Q: What does PBE+D3(BJ) give for Ga₃Al₂InN₆ (P31m)?
A: The atomic volume is 11.7 Å³ per atom.

Task: estimate the optB88-vdW result for WSTe (Pm).
Answer: atomic volume 23.2 Å³ per atom